TaZr2Mo5 (space group I4/mmm) | DFT-r2SCAN | E$_{form}$ -0.02 eV atom⁻¹